formula & method & remark & result \\
\hline
a single Pd adatom on bare TiN(111), ending in Ti & transition-state theory on RPBE with rev-vdW-DF2's prefactor & the same calculation in r2SCAN+rVV10 missed its lab check on barriers; the program warned about an electronic state; the slab's magnetism may be an artefact; only a scale, as the barrier is under 3 kT & single-path hopping rate in the most favourable direction at 250 °C 1.2e+11 s⁻¹; single-path hopping rate in the most favourable direction at 400 °C 2e+11 s⁻¹ \\
single copper adatom on Al(111) whose surface layer is a quarter Si & transition-state theory on r2SCAN+rVV10 & not checked against measurements; the adatom is metastable, as it's lower once it enters or rearranges the surface; it's partly embedded in the top layer; the added element's arrangement is assumed & single-path hopping rate in the most favourable direction at 25 °C 340000 s⁻¹; single-path hopping rate in the most favourable direction at 100 °C 9.2e+06 s⁻¹; single-path hopping rate in the most favourable direction at 250 °C 3.9e+08 s⁻¹; single-path hopping rate in the most favourable direction at 400 °C 3.1e+09 s⁻¹ \\
a single Ti adatom on Cu(110) under 1.5% of biaxial compression & transition-state theory on r2SCAN+rVV10 & not checked against measurements & single-path hopping rate in the most favourable direction at 25 °C 7.4e+08 s⁻¹; single-path hopping rate in the most favourable direction at 100 °C 3.9e+09 s⁻¹; single-path hopping rate in the most favourable direction at 250 °C 2.5e+10 s⁻¹; single-path hopping rate in the most favourable direction at 400 °C 7.2e+10 s⁻¹ \\